With DFT (PBEsol), we obtain for Bi1 Hg2 K2 Sb1 [#187] (at 1 gigapascals) a change in volume of -5.641 %.
Calculations on Co1 Ni1 Ru2 Si8 [#99] (at 3 gigapascals) with DFT (PBE) yield a change in volume of -1.813 %.
Calculations on Bi2 Ge1 S2 Te2 [#160] (at 1 gigapascals) with rVV10 yield a change in volume of -2.471 %.
With DFT (PBE), we obtain for Bi1 O4 V1 [#115] (at 5 gigapascals) a change in volume of -4.617 %.
With DFT (PBEsol), we obtain for SnSi5C6 [P3m1] (at 5 GPa) a change in volume of -2.342 %.
Calculations on Sn2HfTiO6 [I4mm] (at 8 GPa) with DFT (PBEsol) yield a change in volume of -5.525 %.
Calculations on A-type Y2O3 [P-3m1] (at 2.5 GPa) with DFT (PBE) yield a change in volume of -1.766 %.
Calculations on Mo1 Nb1 Se2 Te2 [#187] (at 3 gigapascals) with PBE+D3(BJ) yield a change in volume of -5.544 %.
With DFT (PBE), we obtain for Na3 Nb2 O9 Ta1 [#164] (at 10 gigapascals) a change in volume of -4.723 %.
With DFT (PBEsol), we obtain for YNi2Si2 [I4/mmm] (at 2 GPa) a change in volume of -1.296 %.
Calculations on Al1 La1 O6 Sc2 [#146] (at 6 gigapascals) with DFT (PBE) yield a change in volume of -3.563 %.
With PBE+D3(BJ), we obtain for PbZrN2 [P3m1] (at 3 GPa) a change in volume of -5.947 %.